Computed values

When N in P42/mnm (at 2 GPa) is calculated with LDA, the directional harmonic mean hole mass ⟨1/m<sub>h</sub>*⟩⁻¹ is 4.057 m₀.
We ran PET-OMat-S (machine-learned potential) on HgZn4S3Se2 in Imm2 and found that its cell volume per atom is 22.8 Å³/atom.
When Y<sub>4</sub>BiS<sub>3</sub> in #139 is calculated with LDA, the average DOS within approximately ±0.2 eV of the Fermi level is 0.399 states/eV per atom.
When Y<sub>4</sub>S<sub>3</sub>O<sub>4</sub> in #38 is calculated with SevenNet-l3i5 (machine-learned potential), the formation enthalpy is -2.85 eV/atom.